InSiSe3 (C2/m, monoclinic)
functional: hybrid DFT (HSE06)
computed band gap: 2.56 eV

Cd2Sn2Sb3As (C2, monoclinic)
functional: HSE06+D3
volume: 31.5 Å³/atom

MgMn4S5 (magnesium manganese sulfide) (R-3m, rhombohedral)
functional: DFT (r2SCAN)
density: 3.87 g/cm³
energy above competing phases: 42 meV/atom
cohesive energy: 4.13 eV/atom

RbHgZnF6 (rubidium mercury zinc fluoride) (P42/mmc, tetragonal)
functional: DFT (r2SCAN)
density: 5.29 g/cm³
energy above competing phases: 44 meV/atom
cohesive energy: 2.99 eV/atom
states at Fermi level: 0.29 per eV per atom

GeW18O38 (P3, trigonal)
functional: r2SCAN+U
bulk modulus: 232 GPa

SrCu2O3 (strontium copper oxide) (Cmmm, orthorhombic)
functional: r2SCAN+U
free path beyond which half of the heat is carried at 300 K by the Boltzmann equation in r2SCAN+U: 18.9 nm
share of the heat-carrying phonons' scattering that is by four-phonon collisions at 300 K by the Boltzmann equation in r2SCAN+U: 6.3 %

MgPdO3 (magnesium palladium oxide) (P21/c, monoclinic)
functional: r2SCAN+rVV10
density: 5.94 g/cm³
energy above competing phases: 42 meV/atom
cohesive energy: 4.47 eV/atom

Zr4B2BiS (P-6m2)
functional: DFT (r2SCAN)
density: 7.16 g/cm³
energy above competing phases: 30 meV/atom
cohesive energy: 6.06 eV/atom
states at Fermi level: 0.38 per eV per atom

rock-salt ZrN (100) surface (Fm-3m, cubic)
functional: DFT (r2SCAN)
surface energy: 1.59 J/m2

Co2InP (cobalt indium phosphide) (Pmmn, orthorhombic)
functional: DFT-PBEsol
density: 8.02 g/cm³
energy above competing phases: 23 meV/atom
states at Fermi level: 0.42 per eV per atom

Bi2CdO4 (bismuth cadmium oxide) (P42/mbc, tetragonal), (110) slab
functional: DFT (r2SCAN)
surface energy: 0.35 J/m2

SrSi2 (P63/mmc)
functional: DFT (r2SCAN)
shear modulus: 30 GPa
Young's modulus: 77 GPa

GeSiTe3 (R-3, rhombohedral)
functional: r2SCAN+D4
density: 5.51 g/cm³
energy above competing phases: 13 meV/atom
states at Fermi level: 0.38 per eV per atom

ordered Rb0.75Li0.25Br (R-3c, rhombohedral)
functional: r2SCAN+rVV10
formation energy: -1.90 eV/atom

Na6Cd9TiSn2O18 (102) surface (C2, monoclinic)
functional: DFT (r2SCAN)
surface energy: 0.72 J/m2

Rb16HgZn4P8 (rubidium mercury zinc phosphide) (R-3m, rhombohedral)
functional: hybrid DFT (HSE06)
computed band gap with spin-orbit coupling: 1.56 eV
density: 3.13 g/cm³
energy above competing phases: 17 meV/atom

Ba7Bi8O24 (barium bismuth oxide) (I-4, tetragonal)
functional: DFT (r2SCAN)
density: 7.77 g/cm³
energy above competing phases: 7 meV/atom
cohesive energy: 4.46 eV/atom
states at Fermi level: 0.12 per eV per atom

NaCaHgAlS4 (Pc, monoclinic)
functional: DFT-PBEsol
volume: 21.9 Å³/atom

Bi2Ge3Se6 (Cm, monoclinic)
functional: hybrid DFT (HSE06)
computed band gap: 0.63 eV

Ba2AsF7 (P21/c)
functional: r2SCAN+rVV10
magnetic moment: 0.00 μB/atom

BiInSe2 (bismuth indium selenide) (C2, monoclinic)
functional: r2SCAN+rVV10
volume: 31.4 Å³/atom

Y2CrN3 (yttrium chromium nitride) (Immm, orthorhombic)
functional: DFT-PBEsol
magnetic moment: 0.00 μB/atom

NbMo2Tc3 (P-3m1), (0001) surface
functional: r2SCAN+rVV10
surface energy: 3.22 J/m2

Y4Si12O5 (P-3m1)
functional: DFT (r2SCAN)
volume: 17.6 Å³/atom